HfAuN [R$\bar{3}$m] was studied in GGA-PBEsol (remark: without LO-TO splitting), where its highest optical phonon frequency at Γ equals 630 1/cm.
Within GGA-PBEsol, a film with its surfaces parallel to the (010) planes of Nb$_5$Ni (thickness ≈ 13 Å, indexed as {110} in the underlying cubic cell, V substituted for the outermost Nb) is found to have a mean nearest-neighbor separation of 2.612 Å, a thickness t measured between outermost atomic centres of 10.61 Å and a separation between a replacement atom and the closest atom in the rest of the thin film of 2.519 Å.